## free-standing (101) slab of tetragonal (P42/nmc) Hf0.5Zr0.5O2 with 5 cation layers, indexed on a 3.6 × 3.6 × 5.2 Å cell, Hf and Zr in alternate planes, with 3 H2O taken up on each face per 45 Å² cell
r²SCAN+rVV10 results
remark: not checked against measurements
energy of the crystal that it was cut from relative to the bulk monoclinic (P21/c) phase: 94.9 meV per cation

## freestanding ZrO2 membrane with (101) faces and 8 cation layers, derived from the polar oIII polymorph (Pca2_1), polar axis c, with 2 × (F⁻ added on the positive face and O replaced by F on the negative face) per 37 Å² cell
PBEsol on r²SCAN+rVV10 geometries results
remark: not checked against measurements
energy of the crystal that it was cut from relative to the bulk monoclinic (P21/c) phase: 52.3 meV per cation
vacuum level at the polarization's positive face minus that at its negative face: 1.67 eV

## free-standing (112) slab of tetragonal (P42/nmc) HfO2 with 8 cation layers, indexed on a 3.6 × 3.6 × 5.2 Å cell, bare
r²SCAN on r²SCAN+rVV10 geometries results
remark: not checked against measurements
energy of the crystal that it was cut from relative to the bulk monoclinic (P21/c) phase: 147.5 meV per cation